Calculated properties

formula  symmetry  case  method  remark  energy difference ΔE with respect to the P63/mmc phase [meV/atom]
VN (vanadium mononitride)  P6₃/mmc  started as NiAs type  RPBE  doubtful: it includes the strain energy of another functional's geometry  39.01
hexagonal-diamond germanium  P6₃/mmc  started as lonsdaleite  RPBE  -  6.31
zinc-blende GeC  F-43m  -  DFT-LDA  -  -500.8
CuSe (copper monoselenide)  P6₃mc  -  DFT (PBE)  doubtful: it includes the strain energy of another functional's geometry  10.03